Simulation summary

Q: What does DFT-r2SCAN give for a neutral Al vacancy in CuHg2AlS4 [I-4] (Al-rich) (remark: ends as Cu on Al's site beside a vacancy of Cu)?
A: The formation energy is 4.0 eV.

Task: estimate the DFT-r2SCAN result for a neutral vacancy on the Cr sublattice in cubic CuNiCr4Se8 [F-43m] (Cr-rich growth conditions) (remark: ends as Ni on Cr's site, 4.3 Å from a vacancy of Ni).
Answer: formation energy 2.4 eV

Task: estimate the DFT-r2SCAN result for a neutral vacancy on the La sublattice in tetragonal LaPd2Ga2 [P4/nmm] (La-rich growth conditions) (remark: ends as another defect, in which one Pd atom has left its own site and ends 1.2 Å from the empty one).
Answer: formation energy 4.0 eV

Task: estimate the r2SCAN+rVV10 result for a neutral Ti vacancy in Pb15TiO17 [Pmm2] (Ti-rich) (remark: ends as Pb on Ti's site, 3.9 Å from a vacancy of Pb).
Answer: formation energy 11.7 eV

Q: What does DFT-r2SCAN give for a neutral Cd vacancy in Ag3BiCd2O6 [C2/m] (Cd-rich) (remark: ends as Ag on Cd's site beside a vacancy of Ag)?
A: The formation energy is 4.0 eV.

Task: estimate the DFT-r2SCAN result for a neutral vacancy on the Sn sublattice in tetragonal ScZn2Sn [P4/mmm] (Sn-rich growth conditions) (remark: ends as Zn on Sn's site beside a vacancy of Zn).
Answer: formation energy 1.4 eV

Q: What does DFT-r2SCAN give for a neutral Au vacancy in L12 Cu3Au [Pm-3m] (Au-rich) (remark: ends as Cu on Au's site, 4.6 Å from a vacancy of Cu)?
A: The formation energy is 1.1 eV.

Task: estimate the DFT-r2SCAN result for a neutral vacancy on the Sb sublattice in NbFeSb half-Heusler (Sb-rich growth conditions) (remark: ends as Nb on Sb's site beside a vacancy of Nb).
Answer: formation energy 5.4 eV

Q: What does DFT-r2SCAN give for a neutral Cr vacancy in Ti4Cr2Ge5 [Ibam] (Cr-rich)?
A: The formation energy is 0.8 eV.

Q: What does DFT-r2SCAN give for a neutral vacancy on the Cd sublattice in monoclinic Ag2CdSiSeS3 [Cm] (Cd-rich growth conditions) (remark: ends as Ag on Cd's site beside a vacancy of Ag)?
A: The formation energy is 2.3 eV.

Task: estimate the DFT-r2SCAN result for a neutral vacancy on the Sn sublattice in orthorhombic Sr3Al2Sn2 [Immm] (Sn-rich growth conditions) (remark: ends as Al on Sn's site, 4.7 Å from a vacancy of Al).
Answer: formation energy 2.5 eV

Q: What does DFT-r2SCAN give for a neutral vacancy on the Ti sublattice in tetragonal TiSnO4 [I4_1md] (Ti-rich growth conditions)?
A: The formation energy is 15.0 eV.